{"formula": "Cs2KIrF6", "sg": "Fm-3m", "case": "(110) surface, 6.4 Å film", "xc": "optPBE-vdW", "ionization potential [eV]": 3.7}
{"formula": "Cu₂ZnO₃", "sg": "Pmmn", "case": "(100) facet, thickness t = 3.9 Å", "xc": "DFT (r2SCAN)", "ionization potential [eV]": 5.6}